Calculated properties

r2SCAN + SOC predicts that TaCoP [Pnma, orthorhombic] has a mL(Ta) with spins along the c direction of -0.020 Bohr magnetons, an orbital moment μL of Ta for b-axis magnetisation of -0.024 Bohr magnetons and an orbital moment μL of Co for b-axis magnetisation of 0.050 Bohr magnetons.
r²SCAN gives PtAuZn₆ [C2/m, monoclinic] an electric field gradient Vzz at Pt of -10.6 ×10²¹ V/m², an asymmetry parameter η of the Pt EFG tensor of 0.50, an electric field gradient Vzz at Au of -10.4 ×10²¹ V/m², an asymmetry parameter η of the Au EFG tensor of 0.52, an Au quadrupolar coupling constant CQ (absolute value) of 137 MHz and a highest Au NQR frequency of 71.8 MHz.